First-principles data

According to BEEF-vdW on rev-vdW-DF2 geometries, an ordered monolayer of the phosphonic acid C18H39O3P (R-PO(OH)2 → RPO3H* + ½ H2, R = octadecyl) on pristine Co(0001) (remark: not checked against measurements; a small difference, which magnifies errors) has a differential reaction energy per molecule from 3.17 to 3.81 molecules/nm² (negative = favorable) of 0.0 eV and a differential reaction energy per molecule from 3.81 to 4.76 molecules/nm² (negative = favorable) of -4.0 eV.
According to rev-vdW-DF2, the reaction Mo(N(CH3)2)4* → Mo(CH3NCH2)(N(CH3)2)3* + H* on Mo/Si-terminated tetragonal MoSi2(110) has a C-H bond length in the transition state (breaking bond) of 1.60 Å, an imaginary frequency of the transition state (magnitude, rigid slab) of 947 cm-1, a net Bader charge on the adsorbate in the activated complex of -0.86 e and a zero-point energy correction to the forward activation energy of -0.16 eV.